| Formula | Space group | Case | Theory | Remark | Ideal cleavage strength (rigid separation) [GPa] | Opening displacement at peak traction [Å] |
|---|---|---|---|---|---|---|
| carborundum | P63mc, #186 | cleavage along the (01-12) plane, 4H polytype, a cut that shares one atomic plane's atoms between the two sides, with C outermost on both sides | DFT (r2SCAN) | not checked against measurements; this cut was chosen for its relaxed work, and a flat one may break fewer bonds | 76.8 | 0.68 |